Within LDA, KAgNaIrH6 [F-43m] (remark: doubtful: it includes the strain energy of another functional's geometry) is found to have an excess enthalpy over a mechanical mixture of Fm-3m K2NaIrH6 and Fm-3m Ag2NaIrH6 of -0.383 meV per atom.